Computed values

## wurtzite BeO [P63mc]
DFT-r2SCAN results
electron band mass: 0.58 m_0

## C4H6N4O3Se2 [P-1], -2.4% biaxial strain in the (100) plane
r2SCAN+D3(BJ)-ATM results
remark: doubtful
electron band mass: 4.32 m_0

## Ca₂GaNbO₆ [I4/m]
DFT-PBEsol results
remark: doubtful
electron band mass: 2.26 m_0

## Ca₂LaBiO₆ [C2/m]
DFT-r2SCAN results
electron band mass: 0.58 m_0

## AsSe [P2₁/c]
rev-vdW-DF2 results
electron band mass: 0.53 m_0

## C10H22 [P-1], at 1.5 GPa
HSE06+D3 results
electron band mass: 0.80 m_0

## MgZnNa₄Si₂Se₈ [Amm2]
DFT-r2SCAN results
electron band mass: 0.24 m_0

## PbHfSiO₅ [C2/c], ε_biax = +1.5% in the (100) plane, all other strains zero
DFT-HSE06 results
electron band mass: 1.35 m_0

## In₂SSe₂ [R3m]
r2SCAN+D3(BJ) results
electron band mass: 0.23 m_0

## C₁₂H₁₆CdN₂O₈ [C2/m], external pressure of 3 GPa
HSE06+D3(BJ) results
electron band mass: 1.69 m_0

## Gd2CN2O2 [P-3m1], +0.75% biaxial strain in the (0001) plane
MS1 results
remark: doubtful
electron band mass: 5.16 m_0

## C₁₆H₁₁BrO [P1]
r2SCAN+D3(BJ) results
remark: doubtful
electron band mass: 5.40 m_0